Computed values

r²SCAN+SOC predicts that Fe3Al2Si (space group #164) (ε_biax = +2% in the (0001) plane, all other strains zero) (remark: doubtful) has a magnetic moment of 0.2 Bohr magnetons per atom.